{"compound": "Eu2AgCuSb2", "space_group": "P-6m2, #187", "method": "DFT (PBEsol)", "density [g/cm³]": 8.229, "mean distance to the nearest neighbour [Å]": 2.865, "lattice constant a [Å]": 4.592, "lattice constant c [Å]": 7.944, "mean distance from the Sb site to its 3 nearest neighbours [Å]": 2.651}
{"compound": "YIn5N6", "space_group": "P2/m, #10", "system": "constrained to the YSc5N6 lattice", "method": "DFT (PBEsol)", "mean electron effective mass [m_e]": 0.13}